1. gaseous HfCl3(OPh), name: trichloro(phenoxo)hafnium: binary-encounter-Bethe (BEB) theory on Hartree-Fock orbitals with an ωB97M-V threshold (remark: not checked against measurements; Hartree-Fock's electronic state may differ from DFT's) Maxwellian EII rate coefficient at kT_e = 2 eV 5.6e-16 m³/s, Maxwellian EII rate coefficient at kT_e = 3 eV 4.5e-15 m³/s, Maxwellian EII rate coefficient at kT_e = 5 eV 3.1e-14 m³/s, Maxwellian EII rate coefficient at kT_e = 10 eV 1.7e-13 m³/s
2. gas-phase dissociation GaMe3(NHMe2) → GaMe3 + HNMe2: PBE0-D3(BJ)//ωB97X-D3(BJ) (remark: not checked against measurements) bond dissociation energy D_0 0.84 eV
3. Ir (Fm-3m), under a constant hydrostatic tension of 2 GPa, in tension along [111], other stresses relaxed, stress and strain counted from the hydrostatic state: DFT (r2SCAN) (remark: past the first instability in r2SCAN) true stress at 22.5% tensile strain 46.5 GPa
4. gas-phase dissociative electron attachment e⁻ + Cu(OtBu) → Cu⁻ + OtBu: r2SCAN-D4//ωB97X-D3(BJ) (remark: not checked against measurements) thermochemical threshold at 0 K 1.41 eV
5. monoclinic hafnium oxide, H(i)–H(i) pair, charge -1, spin 1/2, about Ci symmetry, nucleus: O with 4 Hf at 2.10 to 2.26 Å and 1 H at 2.37 Å, 2.37 Å from the atom with the most spin, mean of 2 alike: hybrid DFT (HSE06) (remark: this charge is never the stable one) principal component of A(¹⁷O) with the smallest absolute value -8.83 MHz, ¹⁷O principal hyperfine coupling constant (middle by magnitude) -9.03 MHz, ¹⁷O A-tensor eigenvalue of largest magnitude -19.5 MHz, core spin-polarisation contribution to A_iso(¹⁷O) 2.29 MHz
6. CH3NH* → CH2NH* + H* on Al/Co-terminated CoAl(110): RPBE//rev-vdW-DF2 activation barrier relative to the adsorbed reactant 0.61 eV
7. cubic LaPt4In (F-43m), r2SCAN structure: DFT (r2SCAN) Sharvin conductance per unit area through the (001) plane 0.370 ×10¹⁵ S/m², Sharvin conductance per unit area through the (110) plane 0.379 ×10¹⁵ S/m², Sharvin conductance per unit area through the (111) plane 0.372 ×10¹⁵ S/m²
8. alpha-quartz SiO2 (P3221), As on Si's site next to C on O's site, charge 0, spin 1/2, about C1 symmetry, nucleus: As with 2 O at 1.79 to 1.80 Å and 1 C at 1.89 Å, part of the defect, 1.89 Å from the atom with the most spin: PBEsol on HSE06 geometries (remark: the isotropic part lacks core polarization; in a test radical the isotropic part was over 25% off the all-electron value) A_iso(⁷⁵As) -14.0 MHz, ⁷⁵As anisotropic hyperfine constant b (A∥ = a + 2b) -15.0 MHz
9. gas-phase dissociative electron attachment e⁻ + RhCp(PMe3) → Rh(PMe3) + Cp⁻: r2SCAN-D4//ωB97X-D3(BJ) (remark: not checked against measurements; a ground state's spin is unsure) thermochemical threshold at 0 K 1.37 eV
10. the aqueous cleavage of the Si-O bond of Si(OH)3-OAs(OH)2 (a cluster model of arsenic-doped oxide) by HF with H3O⁺, 3 further explicit waters, etchant at 1 mol/L, its parts already together, associative path: r2SCAN-D4/SMD//B3LYP-D4 (remark: this method missed its lab check) free energy of the pre-reaction complex with respect to the isolated reactants at 25 °C 10.2 kJ/mol, Gibbs energy of activation for TS1 measured from the separated reactants (Si-F formation and H transfer, 25 °C) 47.1 kJ/mol, Gibbs free energy of the first intermediate (adduct) relative to the separated reactants at 25 °C 14.7 kJ/mol, free energy at 25 °C of the second activated complex (2 hydrogen transfers) relative to the sum of the individual reactant free energies 32.4 kJ/mol, G_rel of intermediate 2 (adduct, 25 °C, reference: reactants at infinite separation) 32.0 kJ/mol, relative Gibbs energy of intermediate 3 (adduct, 25 °C, separated reactants = 0) 20.6 kJ/mol
11. β-ZrF4 (100) surface, reaction Zr* + 4 F* + NH3(g) → Zr vacancy + ZrF4(NH3)(g) at a top Zr atom (originally bonded to 6 F), 1.54 nm² cell: ωB97M-V//r2SCAN+rVV10 (remark: not checked against measurements) overall reaction energy per atom removed 2.44 eV
12. gaseous RuF2(CO)4, name: tetracarbonyldifluororuthenium: ωB97M-V//ωB97X-D3(BJ) excess-electron orbital RMS radius, dissociated anion 1.8 Å
13. tetragonal MoSi2(112) slab with Si termination and a SiH3 adsorbate layer, 1.24 nm² cell: RPBE//rev-vdW-DF2 (remark: not checked against measurements) adlayer formation energy per adsorbate at 7.3/nm², with gaseous SiH4 and H2 as reference states 0.12 eV, adlayer formation energy per adsorbate at 9.7/nm², with gaseous SiH4 and H2 as reference states 0.44 eV
14. amorphous InGaZnO4 of low density (5.24 g/cm³), Ga atom (bonded to 4 O; 3.96 Å from the defect) at interstitial H (charge -1; as H on metal; nearest metals In at 1.9 Å, In at 2.1 Å, Ga at 3.1 Å, Zn at 3.3 Å and Zn at 3.5 Å): LAK on r2SCAN geometries (remark: such values missed their lab check; a learned potential made the glass; usually not the lowest form at this charge) ⁷¹Ga quadrupole coupling constant (C_Q) -13.2 MHz
15. oxygen interstitial near the heterointerface of an amorphous Al2O3 film on amorphous InGa3Zn2O8, 1.2 Å into the amorphous Al2O3 from interface 2, bonded to 1 Ga + 1 O + 1 Zn at charge +2, bonded to 2 Al + 1 Zn at charge -2, Fermi level at the VBM of amorphous InGa3Zn2O8, against O2 molecules: hybrid DFT (HSE06) (remark: one site in one model; not checked against measurements) E_form(q = -1) 3.14 eV
16. reaction IrCp(CO)2* → Ir(CO)2* + (Cp)* on Al/Ir-terminated IrAl(110): optB88-vdW//rev-vdW-DF2 (remark: this method puts whole depositions too far uphill) reaction energy with each species adsorbed separately -0.17 eV
17. gaseous Cr(PF3)⁻, anion of: (trifluorophosphine)chromium: ωB97M-V//ωB97X-D3(BJ) spin multiplicity of the lowest electronic state 6
18. free pair of neutral rhodium and cesium atoms, lowest electronic state found, spin-unrestricted: scalar-relativistic CCSD(T) (remark: unlike r2SCAN's) net unpaired electron count at an internuclear distance of 0.7 Å 2
19. cyclo[C(C(C)(CH3))CHCHC(CO)CHCH]* → cyclo[C(C(C)(CH3))CHCHC(C)CHCH]* + O* on Ru(10-11): optB88-vdW//rev-vdW-DF2 (remark: not checked against measurements) reaction energy with each species adsorbed separately -0.36 eV
20. bulk GaAs (F-43m) in which Se substitutes for 6.25% of the As (N_Se = 1.4×10²¹ cm⁻³), periodic array of neutral dopants, at the undoped r2SCAN lattice, no spin-orbit coupling: TASK on r2SCAN geometries (remark: not checked against measurements) free electrons per dopant 1
21. magnesium- and zirconium-codoped wurtzite AlN, with 16.7% and 16.7% of cation sites occupied, respectively, (0001) film at +2% biaxial strain, one quasi-random Al32Mg8Zr8N48 cell: DFT (PBEsol) (remark: the same calculation in HSE06 missed its lab check) calculated band gap E_g (counting any defect levels) 1.78 eV
22. Si2=N• dangling bond near the Si3N4/polar Al0.25Ga0.75N interfaces, 3.3 Å into the amorphous Si3N4 from interface 1, the metal face, (0001), of Al0.25Ga0.75N against Si3N4, total charge 0, reaction: N-H + H′2 → N-H′ + HH′: hybrid DFT (HSE06) (remark: one path at one site in one model; not checked against measurements) E(initial) w.r.t. isolated passivated site (q = 0) + gas-phase H2 0.51 eV, E(TS) w.r.t. isolated passivated site (q = 0) + gas-phase H2 2.32 eV, product-state energy referenced to the isolated neutral passivated defect and gaseous H2 0.51 eV
23. second intermediate in the aqueous cleavage of the Sn-O bond of Sn(OH)3-OGa(OH)2(H2O) (a cluster model of an oxide of In, Ga, Zn or Sn, such as IGZO or ITO) by H2O2 (keeping its O-O bond), 3 further explicit waters, etchant at 1 mol/L, a path on which the metal first binds the new group; at this point: with the bond whole and a new group other than water on the metal: B3LYP-D4/C-PCM Sn(central)–O(leaving) bond length 2.115 Å
24. gas-phase reaction Co(CO)2(NO)(N2) → Co(CO)2(NO) + N2: ωB97M(2)//PBE0-D3(BJ) (remark: this method missed its lab check; the functionals disagree widely) reaction enthalpy for bond cleavage at 298 K 115.6 kJ/mol